Simulation summary

At the r2SCAN on HSE06 geometries level, the (Ta_Zr + H_i) complex in monoclinic O2Zr [P2_1/c, No. 14] (charge -1, spin 1/2, about C1 symmetry, nucleus: Zr with 7 O at 2.07 to 2.26 Å, 3.53 Å from the atom with the most spin) (remark: hardly checked against measurements for such a metal; the isotropic part is numerically unsure by about 3 MHz; the isotropic part lacks core polarization; in a test radical the isotropic part was over 25% off the all-electron value) shows an a_iso(⁹¹Zr) of -4.44 MHz.